Simulation summary

compound & case & theory & nearest-neighbor distance from the molecule's H to surface Ru [Å] & net QTAIM (Bader) charge of the adsorbed species [e] \\
\hline
H-terminated Ru(0001) with one H atom in every fcc hollow & bis(ethylcyclopentadienyl)ruthenium adsorbed, supercell area of 1.01 nm² & r2SCAN+rVV10 & 2.82 & 0.06 \\